First-principles data

Formula  Symmetry  System  Theory  Average germanium 3d5/2 XPS binding energy (initial-state estimate) [eV]  Range of initial-state Ge 3d5/2 binding energies across sites [eV]
Mg2SnGeP4  I-4  element: Ge  r2SCAN, initial state alone  29.14  0.00